Simulation summary

DFT (r2SCAN) gives Ag substituting for Sn in 4H-SnS2 (space group P63mc) (1 in 8) (remark: doubtful: the moment doesn't fit the electron count, so bands are partly filled on this k-mesh) a net spin moment of the cell of 0.800 μB and a largest spin moment on one atom of 0.146 μB. rVV10 gives Ta substituting for Ga in β-GaS (space group P63/mmc) (1 in 16) (remark: doubtful) a net spin moment of the cell of 0.125 μB and a largest spin moment on one atom of 0.056 μB. DFT (r2SCAN) predicts that the V_F (q = 0) defect (4-fold site) in silver nickel gallium fluoride AgNi2GaF8 (space group Cmmm) (24 atoms/cell) has a net spin moment of the cell of 7 μB and a largest spin moment on one atom of 1.757 μB. r2SCAN+D3(BJ) gives the F_i (q = 0) defect in Bi3SbSe3Te3 (space group Cm) (30 atoms/cell) (remark: doubtful: the moment doesn't fit the electron count, so bands are partly filled on this k-mesh) a net spin moment of the cell of 0.556 μB and a largest spin moment on one atom of 0.084 μB. DFT (r2SCAN) gives Ge substituting for Bi in Rb2LaBiSe4 (space group P2/m) (1 in 4) a net spin moment of the cell of 1 μB and a largest spin moment on one atom of 0.162 μB. DFT (LDA) gives the Ga_Ti defect in titanium trisulfide (space group P2_1/m) (site fraction 1/8) (remark: doubtful) a net spin moment of the cell of 0.306 μB and a largest spin moment on one atom of 0.057 μB. DFT (r2SCAN) gives the V_Cd (q = 0) defect (site 2 of 3) in ordered Mg0.125Cd0.75Zn0.125Se (space group P-42m) (32 atoms/cell) (remark: doubtful: the moment doesn't fit the electron count, so bands are partly filled on this k-mesh) a net spin moment of the cell of 1.725 μB and a largest spin moment on one atom of 0.259 μB. DFT (PBEsol) gives Au substituting for Mg in MgTiF6 (space group R-3) (1 in 4) a net spin moment of the cell of 1 μB and a largest spin moment on one atom of 0.636 μB. WC predicts that the Mn_Ag defect in BaAgTeF (space group P4/nmm) (site fraction 1/8) has a net spin moment of the cell of 4.075 μB and a largest spin moment on one atom of 3.886 μB. TASK predicts that the As_S defect (site 2 of 3) in ordered SiS1.5Se0.5 (space group Cm) (site fraction 1/24) has a net spin moment of the cell of 1.003 μB and a largest spin moment on one atom of 0.409 μB. DFT (r2SCAN) predicts that the Mo_Si defect in cubic perovskite strontium metasilicate (site fraction 1/8) has a net spin moment of the cell of 2 μB. DFT (PBEsol) predicts that the Sn_Rh defect in potassium rhodium telluride KRhTe2 (space group R3m) (site fraction 1/7) (remark: doubtful: the moment doesn't fit the electron count, so bands are partly filled on this k-mesh) has a net spin moment of the cell of 0.551 μB and a largest spin moment on one atom of 0.046 μB.